Calculated properties

Task: estimate the GGA-PBEsol result for a perovskite-type BaTiO$_{3}$/BaSnO$_{3}$ superlattice with (110) interfaces (2 and 2 cation planes in turn, stress-free, space group Pma2, pseudocubic axes a ≤ b, single domain at 0 K and fixed strain) (remark: the same calculation in r2SCAN+rVV10 missed its lab check; the cell is polar, so this may be a frozen ferroelectric's response).
Answer: k value normal to the layers between fields of ±1 MV/cm 36.2, out-of-plane polarisation induced by a field of 1 MV/cm 3.12 μC/cm2 and stored energy density U at 1 MV/cm along the stacking direction 1.56 J/cm³

Q: What does r²SCAN+rVV10 with PBEsol's Born charges and ε∞ give for TiO$_{2}$ in the rutile structure with Ti partially replaced by Be and W (1 and 1, respectively, in 16 formula units) (lowest arrangement found, stress-free, space group P1, the ideal rutile cell's axes a ≤ b, single domain at 0 K and fixed strain) (remark: this method missed its lab check; the rutile cell is partly reconstructed; the rutile cell can't hold a distortion that may lower it; the cell is polar, so this may be a frozen ferroelectric's response; undoped rutile TiO2 comes out much too soft)?
A: The effective dielectric constant along the c axis over a ±1 MV/cm field range is 139, the field-induced polarisation along c at 1 MV/cm, stiffer sense is 11.96 μC/cm2, the stored energy density at 1 MV/cm along c (stiffer field polarity) is 5.62 J/cm³, the induced polarization at 1 MV/cm in the softer direction along the c axis is 12.41 μC/cm2 and the energy storage density at 1 MV/cm in the softer direction along the c axis is 5.95 J/cm³.

Q: What does GGA-PBEsol give for Ruddlesden-Popper Sr4Ti3O10 with 1 Pb for Sr in 2 formula units (stress-free, space group P1, the ideal Ruddlesden-Popper cell's axes a ≤ b, single domain at 0 K and fixed strain) (remark: the same calculation in r2SCAN+rVV10 missed its lab check; the cell is polar, so this may be a frozen ferroelectric's response)?
A: The ε$_{r}$ along a between E = −1 and +1 MV/cm is 185, the field-induced polarization along a at 1 MV/cm (stiffer sense) is 15.47 μC/cm2, the ESD at 1 MV/cm along a (stiffer bias polarity) is 5.51 J/cm³, the induced polarization P$_{ind}$ (1 MV/cm, E ∥ a, softer sense) is 17.05 μC/cm2 and the volumetric energy density on charging to 1 MV cm⁻¹ in the dielectrically softer sense along a is 5.73 J/cm³.

Q: What does r²SCAN+rVV10 with PBEsol's Born charges and ε∞ give for Ba/Zr co-doped SrTiO$_{3}$ perovskite (4 Ba replacing Sr and 4 Zr replacing Ti per 8 f.u.) (one quasi-random cell, stress-free, space group P1, pseudocubic axes a ≤ b ≤ c, single domain at 0 K and fixed strain) (remark: this method missed its lab check; the cell is polar, so this may be a frozen ferroelectric's response; omits the quantum motion that keeps real SrTiO3 non-polar)?
A: The ε$_{r}$ along a between E = −1 and +1 MV/cm is 63.3, the field-induced polarization along a at 1 MV/cm (stiffer sense) is 5.09 μC/cm2, the ESD at 1 MV/cm along a (stiffer bias polarity) is 2.47 J/cm³, the induced polarization P$_{ind}$ (1 MV/cm, E ∥ a, softer sense) is 5.95 μC/cm2 and the volumetric energy density on charging to 1 MV cm⁻¹ in the dielectrically softer sense along a is 3.06 J/cm³.

Task: estimate the r²SCAN+rVV10 with PBEsol's Born charges and ε∞ result for Na/Nb co-doped CaTiO$_{3}$ perovskite (1 Na replacing Ca and 1 Nb replacing Ti per 8 f.u.) (one quasi-random cell, stress-free, space group P1, pseudocubic axes a ≤ b ≤ c, single domain at 0 K and fixed strain) (remark: this method missed its lab check; the perovskite cell's tilts and polarity may come from its cation order; seems to include a switch that may be irreversible; the cell is polar, so this may be a frozen ferroelectric's response; r2SCAN+rVV10 overestimates undoped CaTiO3's permittivity).
Answer: ε$_{r}$ along b between E = −1 and +1 MV/cm 162, polarization change ΔP along b under a field of 1 MV/cm applied in the stiffer sense 12.15 μC/cm2 and b-axis energy storage density (ESD) at 1 MV/cm in the stiffer sense 4.79 J/cm³

Q: What does r²SCAN+rVV10 with PBEsol's Born charges and ε∞ give for perovskite CaTiO3 with 6 Nd for Ca and 6 Al for Ti in 8 formula units (one quasi-random cell, stress-free, space group Pm, pseudocubic axes a ≤ b ≤ c, single domain at 0 K and fixed strain) (remark: not checked against measurements; r2SCAN+rVV10 overestimates undoped CaTiO3's permittivity)?
A: The ε$_{r}$ along a between E = −1 and +1 MV/cm is 31.0, the induced dipole moment per unit volume along a at 1 MV/cm is 2.65 μC/cm2 and the dielectric energy density under a field of 1 MV/cm applied along a is 1.32 J/cm³.